First-principles data

Formula; System; Theory; Remark; Result
methylated amorphous SiO2 as a model for SiOCH, with 2.8 Si–CH3 nm⁻² and 1.4 OH nm⁻²; "tricarbonyl(trimethylenemethane)ruthenium adsorbed on a full inhibitor layer of pivalic acid (bound by tBuCOOH + OH* → C5H9O2* + H2O; 0.7 per nm²), simulation cell cross-section 1.45 nm²"; transition-state theory on r²SCAN+rVV10; "not checked against measurements; one patch of a glass that a learned potential made; the slab may have a lower form; with estimated vibrations"; base-10 logarithm of the rate constant for desorption of the intact molecule in s⁻¹ at 150 °C 12.3
bare Ru(0001) slab; "HfCl4 adsorbed on a full inhibitor layer of 1-hexyne (bound by BuCCH → C6H9* + ½ H2; 6.3 per nm²), less one molecule per cell,, simulation cell cross-section 1.57 nm²"; transition-state theory on optB88-vdW//r²SCAN+rVV10; "not checked against measurements; with estimated vibrations"; "base-10 logarithm of the rate constant for desorption of the intact molecule in s⁻¹ at 150 °C 11.9; base-10 logarithm of the rate constant for desorption of the intact molecule in s⁻¹ at 250 °C 12.8"
bare W(110) slab; "Mo(CO)6 adsorbed on a full inhibitor layer of acetylacetone (enol) (bound by Hacac → C5H7O2* + ½ H2; 2.7 per nm²), simulation cell cross-section 1.48 nm²"; transition-state theory on optB88-vdW//r²SCAN+rVV10; "not checked against measurements; with estimated vibrations"; "base-10 logarithm of the rate constant for desorption of the intact molecule in s⁻¹ at 150 °C 11.8; base-10 logarithm of the rate constant for desorption of the intact molecule in s⁻¹ at 250 °C 12.7"
a-Al2O3 with a surface OH coverage of 7.2 per nm²; "tetrakis(dimethylamido)hafnium adsorbed on a full inhibitor layer of bis(dimethylamino)dimethylsilane (bound by SiMe2(NMe2)2 + H* → SiC4H12N* + C2H7N; 1.8 per nm²), simulation cell cross-section 1.11 nm²"; transition-state theory on r²SCAN+rVV10; "not checked against measurements; one patch of a glass that a learned potential made; the slab has a lower form; with estimated vibrations"; base-10 logarithm of the rate constant for desorption of the intact molecule in s⁻¹ at 150 °C 12.8